Calculated properties

1. monoclinic P4O6Se [P21/c, monoclinic]: r2SCAN+rVV10 shear modulus 7 GPa, tensile modulus 19 GPa
2. monoclinic Hf6N5 [C2/m, monoclinic]: DFT-r2SCAN formation energy per atom -1.74 eV atom⁻¹
3. rhombohedral ScTlSe2 [R-3m, rhombohedral]: HSE06 with spin-orbit coupling where it matters, averaged at 300 K, over all directions average effective mass of holes with the HSE06 hybrid functional 0.24 m₀
4. trigonal Co2NiCaO6 [P-31m, trigonal], temperature: 300: DFT-HSE06 lattice contribution to the thermal conductivity at 300 K, maximum over all directions (Boltzmann transport, HSE06) 53.45 W/mK, mean phonon thermal conductivity κph at 300 K for isotopically pure material (Boltzmann transport, HSE06) 39.79 W/mK, four-phonon scattering fraction for heat-carrying phonons at 300 K (BTE, HSE06) 4.7 %, phonon mean free path at 50% cumulative lattice thermal conductivity at 300 K (BTE, HSE06) 52.2 nm, κL along a at 300 K (HSE06, BTE) 53.45 W/mK, BTE-calculated LTC along the b axis at 300 K using HSE06 53.45 W/mK
5. orthorhombic VBaCsO4 [Pnma, orthorhombic]: DFT-r2SCAN volume per atom 18.4 A^3/atom
6. trigonal MoCoTe4 [P3m1, trigonal]: r2SCAN+rVV10 net magnetic moment μ 0.00 μB per atom
7. MgAl2SnSb4 [I-4]: r2SCAN+rVV10 mass density 4.50 g/cm^3, energy relative to competing phases 21 meV atom⁻¹, cohesive energy 3.20 eV atom⁻¹
8. tetragonal HgAgPd2 [I4/mmm, tetragonal]: DFT-r2SCAN net magnetic moment μ 0.00 μB per atom